Computed values

hybrid DFT (HSE06) predicts that Re replacing Al in monoclinic Al7BN8 (Cm) (alloy with ordered site occupancy, 4b crystallographic site with 4 adjacent nitrogen atoms, 1.90 Å away on average) has a full width at half maximum of the emission band at 300 K for electron capture at charge +2 of 0.68 eV. hybrid DFT (HSE06) gives Ce replacing Al in YAG (yttrium aluminium garnet) (substitutional site 16a, coordination number 6 with O ligands, mean bond length at the site 1.92 Å) (remark: not checked against measurements) a FWHM at 300 K of the luminescence from hole capture by a centre of charge 0 of 0.75 eV.